{"formula": "trigonal Sb2Te (0001) on cubic VN (100)", "xc": "r2SCAN+rVV10", "work of separation (WoS) [J/m2]": 0.544, "smallest cross-interface atomic separation [angstrom]": 2.95, "work function of Sb2Te minus that of VN [eV]": 0.445}
{"formula": "P-3m1 TiS2(0001) on Pbcm CaNb2O4(010)", "xc": "r2SCAN+rVV10", "work of separation (WoS) [J/m2]": 1.51, "smallest cross-interface atomic separation [angstrom]": 2.72, "interfacial dipole [eV]": 3.46}